Simulation summary

r2SCANh gives perovskite holmium cobaltite (at the r2SCAN+U geometry) (remark: 4f levels left out) a computed minimum vertical gap between the valence and conduction bands of 2.51 eV.
hybrid DFT (HSE06) predicts that MnGeO3 (Pbca) has a computed energy gap of 2.81 eV.